ZnMg3SeTe3 (space group Pmm2) / PBEsol / softest optical mode frequency at q = 0 (negative if unstable) 40.26 cm-1 / ε_∞ (isotropic average) 6.182 / static refractive index n(0) averaged over directions 2.486